Simulation summary

monoclinic sodium aluminate (NaAlO2) (Cm, no. 8), (100)-oriented surface by r²SCAN => surface energy σ 1.26 J/m2
ScHfN2 (P63/mmc), (10-10) surface by r²SCAN => surface energy σ 1.80 J/m2
monoclinic La2AlIrO6 (P21/c, no. 14), (012)-oriented surface by r²SCAN (remark: may be polar) => surface energy σ 1.74 J/m2
orthorhombic BaIrSb2 (Cmcm, no. 63), (001)-oriented surface by r2SCAN+rVV10 => surface energy σ 0.83 J/m2
orthorhombic CuHgSeBr (Pmma, no. 51), (001)-oriented surface by r2SCAN+rVV10 => surface energy σ 0.31 J/m2
orthorhombic LiNi3Sn2 (Pnnm, no. 58), (210)-oriented surface, without spin polarization by r²SCAN (remark: perhaps lowered by a distortion) => surface energy σ 1.03 J/m2
trigonal Co2GaGe2 (P-3m1, no. 164), (01-11)-oriented surface, without spin polarization by PBEsol => surface energy σ 1.36 J/m2
ScZr3C3Br2 (P2/m), (001) surface by PBEsol => surface energy σ 0.01 J/m2
trigonal Ti2Zn2N (P-3m1, no. 164), (0001)-oriented surface by r²SCAN => surface energy σ 1.34 J/m2
LiRh4In5 (P4/m), (100) surface by r2SCAN+rVV10 => surface energy σ 1.30 J/m2
monoclinic Ba2PtAu2 (C2/m, no. 12), (100)-oriented surface by r²SCAN => surface energy σ 0.21 J/m2
Cs4Rb8Cu12V7SbO32 (R3m), (10-11) surface by r²SCAN => surface energy σ 0.35 J/m2
Li3Y7Ge2S8 (P-1), (-213) surface by r²SCAN => surface energy σ 0.61 J/m2
monoclinic Y2Be2O5 (C2/c, no. 15), (11-1)-oriented surface by r²SCAN => surface energy σ 1.40 J/m2
hexagonal Ni9Cu3Ge4P2 (P-62m, no. 189), (10-13)-oriented surface, without spin polarization by r²SCAN => surface energy σ 1.15 J/m2
skutterudite Sn3Ir2Te3, (10-11)-oriented surface by r2SCAN+rVV10 (remark: may be polar) => surface energy σ 1.03 J/m2
ZnTiN2 (Pna21), (210) surface by r²SCAN (remark: may be polar) => surface energy σ 1.86 J/m2
hexagonal gallium nitride (GaN) (P6cc, no. 184), (41-50)-oriented surface by r²SCAN => surface energy σ 1.11 J/m2
rhombohedral SiB6CP6 (R3m, no. 160), (01-12)-oriented surface by r2SCAN+rVV10 (remark: may be polar) => surface energy σ 2.58 J/m2
C14 HfAl2, (10-11)-oriented surface by PBEsol => surface energy σ 1.87 J/m2
trigonal SnSb2I2 (P-3m1, no. 164), (10-13)-oriented surface by r2SCAN+rVV10 => surface energy σ 0.29 J/m2
orthorhombic cadmium titanate (Pnma, no. 62), (120)-oriented surface by r²SCAN => surface energy σ 1.10 J/m2
orthorhombic YbNiSn (Pnma, no. 62), (100)-oriented surface, without spin polarization by r²SCAN => surface energy σ 1.19 J/m2
monoclinic Cu2SiTeSe2 (Cc, no. 9), (110)-oriented surface by r2SCAN+rVV10 => surface energy σ 0.52 J/m2
TiCuGe (Pnma), (001) surface by r²SCAN => surface energy σ 1.78 J/m2
rhombohedral Al2Ti5N3 (R-3m, no. 166), (01-15)-oriented surface by r²SCAN => surface energy σ 1.98 J/m2
orthorhombic magnesium molybdate (MgMoO4) (Cmcm, no. 63), (112)-oriented surface by r²SCAN => surface energy σ 0.54 J/m2
hexagonal LiSrP (P63/mmc, no. 194), (10-11)-oriented surface by r²SCAN => surface energy σ 0.75 J/m2
orthorhombic CaLaGaO4 (Pnma, no. 62), (100)-oriented surface by r²SCAN => surface energy σ 1.22 J/m2
orthorhombic CaMg2Zr3N6 (Fddd, no. 70), (131)-oriented surface by r²SCAN => surface energy σ 1.36 J/m2
orthorhombic Re3Ni2Ir (Pmma, no. 51), (031)-oriented surface, without spin polarization by r²SCAN => surface energy σ 2.99 J/m2
orthorhombic Re5PtB (Cmcm, no. 63), (043)-oriented surface by r²SCAN => surface energy σ 3.13 J/m2